{"compound": "CoNiAl5", "space_group": "Cm, no. 8", "method": "EAM (force field)", "lowest optical phonon frequency at Γ (imaginary shown as negative) [cm^-1]": 108.3}
{"compound": "BaSiN2", "space_group": "I-42d", "system": "+2.4% biaxial strain in the (110) plane, other dimensions held", "method": "GGA-PBEsol", "lowest optical phonon frequency at Γ (imaginary shown as negative) [cm^-1]": 70.46, "direction-averaged optical dielectric constant": 6.216, "orientationally averaged refractive index in the long-wavelength limit": 2.493}
{"compound": "Mg2LaS3", "space_group": "P-3m1", "method": "r²SCAN", "lowest optical phonon frequency at Γ (imaginary shown as negative) [cm^-1]": 106.8}
{"compound": "La3Bi2S", "space_group": "Immm, no. 71", "method": "GGA-PBEsol", "lowest optical phonon frequency at Γ (imaginary shown as negative) [cm^-1]": 50.04}
{"compound": "SrRuGa", "space_group": "P4/nmm, no. 129", "method": "GGA-PBEsol", "lowest optical phonon frequency at Γ (imaginary shown as negative) [cm^-1]": 89.79, "basal-plane ρe-ph at room temperature [μΩ·cm]": 40.85, "phonon contribution to the c-axis resistivity at room temperature [μΩ·cm]": 95.28, "dimensionless electron–phonon coupling λel-ph": 0.427, "electron mean free path (EMFP) at room temperature [nm]": 4.087}
{"compound": "V2PdSi2", "space_group": "Immm, no. 71", "method": "r²SCAN", "lowest optical phonon frequency at Γ (imaginary shown as negative) [cm^-1]": 113.6}
{"compound": "MgSr2Zn", "space_group": "Fm-3m, no. 225", "method": "GGA-PBEsol", "lowest optical phonon frequency at Γ (imaginary shown as negative) [cm^-1]": 63.69, "dimensionless electron–phonon coupling λel-ph": 0.374, "electron mean free path (EMFP) at room temperature [nm]": 5.838}
{"compound": "InAl3SbAs3", "space_group": "P3m1, no. 156", "method": "PET-OMat-S (machine-learned potential)", "lowest optical phonon frequency at Γ (imaginary shown as negative) [cm^-1]": 36.20}